Calculated properties

compound  space group  case  theory  remark  result  experimental value
WSSe  -  ultrathin sheet, 180°-twisted bilayer with Se in the hollow position  LDA  doubtful  E_vac − E_VBM 5.9 eV  -
HfTiTaNbN4  P2, no. 3  (2+2) SL  r2SCAN  -  ρ 10.82 g/cm^3; avg. NN distance r_NN 2.157 Å; a-axis lattice constant 5.379 Å; unit-cell parameter b 6.185 Å; lattice parameter c 5.422 Å; lattice angle β of the conventional cell 108.8 °  -
Cr  Im-3m  -  PBEsol  -  a-axis lattice constant 2.813 Å; ρ 7.762 g/cm^3; avg. NN distance r_NN 2.436 Å; mean interatomic distance between chromium and its 8 nearest neighbouring atoms 2.436 Å  a = 2.884 Å (bcc, 298 K), density 7.1 g/cm³ (bcc, 293 K)
InGaSe2  -  ultrathin sheet, two monolayers stacked with a 180° twist, selenium above gallium  PBEsol+D3(BJ)  doubtful  electron affinity χ 4.3 eV  -
SnGeSi2O8  Pm, no. 6  (2+2) SL  PBEsol  -  ρ 5.598 g/cm^3; avg. NN distance r_NN 1.833 Å; a-axis lattice constant 8.754 Å; unit-cell parameter b 2.868 Å; lattice parameter c 8.875 Å; lattice angle β of the conventional cell 90.17 °  -
BeSiCS  -  ultrathin sheet, parallel-stacked bilayer, S on top of Be  PBE+D3(BJ)  doubtful  electron affinity χ 4.7 eV  -
RhPt  P4/mmm  3 + 3 superlattice  PBE  -  out-of-plane (c-axis) ρλ product 5.062 10⁻¹⁶ Ω m²  -
In3GaAl2As6  P-4m2, no. 115  -  MACE-MPA-0 (machine-learned potential)  -  E_f -0.3 eV per atom  -
Ni6GaGe  P4/mmm, no. 123  (2+2) SL  LDA  doubtful  near-Fermi-level density of states (DOS, window half-width ≈ 0.4 eV) 0.800 states/eV per atom  -
TiNbRu4Al2  P4/mmm  2 + 2 superlattice  PBE  doubtful: the k-mesh, or the interpolation on it, may be too coarse  near-Fermi-level density of states (DOS, window half-width ≈ 0.4 eV) 0.443 states/eV per atom  -
Li6O2BrCl  P4/mmm, no. 123  (1+1) SL  LDA  -  bulk elastic modulus 59 GPa  -
half-Heusler TiNiGe  F-43m, no. 216  -  LDA  -  average volume per atom 14 Å3/atom  -
MgSc2O4  I4/mmm, no. 139  -  PBEsol  -  CBM effective mass 0.80 m_e  -
SiGeC6  P-4m2, no. 115  (2+2) SL  PET-MAD-S 1.6 (machine-learned potential)  -  average volume per atom 8 Å3/atom  -
BaNi2As2  C2/m, no. 12  -  r2SCAN  doubtful: it includes the strain energy of another functional's geometry  E_f -0.7 eV per atom  -
Mg2CdAsP  Pmm2, no. 25  (3+3) SL  PBEsol  -  calculated bandgap energy 0.0 eV  -